Formula	Space group	Theory	Remark	Formation energy from the elements [eV/atom]
Hg2Zn2SSe3	R3m	HSE06	doubtful: it includes the strain energy of another functional's geometry	-0.55
Cu7Rh3	Cm	HSE06	doubtful: it includes the strain energy of another functional's geometry	0.04